| compound | symmetry | case | theory | remark | density of states within about 0.4 eV of the Fermi energy [states/eV per atom] |
|---|---|---|---|---|---|
| Ti<sub>5</sub>Ge<sub>3</sub> | P6<sub>3</sub>/mcm, hexagonal | under biaxial strain of -1% in the (11-20) plane | PBEsol | doubtful: the average over energy may be far from the value at the Fermi level itself, and can even change the other way | 0.713 |
| Zr<sub>4</sub>Al<sub>2</sub>CN | P312, trigonal | - | r2SCAN | - | 0.337 |
| Si<sub>6</sub>CGe<sub>5</sub> | P3m1, trigonal | at p = 2 GPa | GFN1-xTB (tight binding) | - | 0.095 |
| NbSi3C2Ge2 | P3m1 | at 6 GPa | PW91 | - | 0.364 |